| Formula | Space group | Case | Theory | Remark | Result | experimental value |
|---|---|---|---|---|---|---|
| Fe₂CoO₃ | I4/mmm | - | PBEsol | doubtful | net magnetization 1.83 μ_B/atom | - |
| Al4TeSeS2 | P3m1 | Cl substituting for S (site 1 of 2), 1 in 8 | r2SCAN0 | - | calculated energy gap between occupied and unoccupied states 0.000 eV | - |
| W₂MoS₃Se₃ | Cm | isolated sheet, 1 monolayer | PBE+D3(BJ) | - | cleavage energy Ecl 0.54 J/m^2 | - |
| MoSSe | P-6m2 | neutral S_Mo center (next to 6 Se), supercell of 24 atoms | LDA | doubtful | cell spin magnetic moment 0.449 μB; maximum local spin moment 0.123 μB | - |
| BiSbSe2Te | - | sheet | HSE06@PBE | - | valence band maximum below the vacuum level 5.76 eV | - |
| V₂CoNiSi₂ | P-4m2 | Ta_V center, substituted fraction x = 1/8 | PBE | - | ΔE_sub -0.02 eV | - |
| GaAl₂As₃ | I-4m2 | (1 0 0) surface plane, 6.1 Å thick film | HSE06@PBE | - | calculated energy gap 0.96 eV | - |
| In₃PAsSb | Imm2 | - | SCAN | doubtful: it includes the strain energy of another functional's geometry | formation energy -0.24 eV atom⁻¹ | - |
| spinel cadmium aluminum sulfide | Fd-3m | As_S center, As doping level: 6.25% | PBEsol | doubtful | cell spin magnetic moment 0.330 μB; maximum local spin moment 0.092 μB | - |
| PtNi₄ | C2/m | (1 0 0) surface plane, 7.2 Å thick film | PBEsol | - | electronic density of states near the Fermi level (within about 0.2 eV) 1.727 states/eV per atom; spin polarization around the Fermi energy -72.61 %; maximum local spin moment 0.741 μB | - |
| Cs₃BiSbBr₉ | P3m1 | - | LDA | doubtful: it includes the strain energy of another functional's geometry | Cs₃Bi₂Br₉–Cs₃Sb₂Br₉ mixing energy (P-3m1 endmembers as reference) 0.412 meV/atom | - |
| Cd3HgSTe3 | R3m | - | r2SCAN | - | average volume per atom 32.6 A^3/atom | - |
| aluminium (Al) | - | (1 1 0) surface plane, 12.8 Å thick film | EAM (force field) | - | surface energy σ 1.01 J/m^2 | Al (Fm-3m): mean surface energy = 0.98 J/m² (solid-vapor surface) |
| YCoGa5 | P4/mmm | Sr substituting for Y, 1 in 4 | r2SCAN | - | electronic density of states near the Fermi level (within about 0.4 eV) 0.317 states/eV per atom | - |
| Bi₂Sb₂TeSe₅ | - | isolated sheet | PBE | - | valence band maximum below the vacuum level 5.64 eV | - |
| ordered Ga₀.₅Al₀.₅N | - | (110) surface slab, ≈8-Å-thick layer, film plane {100} in the underlying cubic frame | PBEsol | - | unit cell dimension a 4.138 Å; length of lattice vector b 4.142 Å; average nearest-neighbor distance 2.042 Å; thickness d from the bottommost to the topmost atom 6.352 Å | - |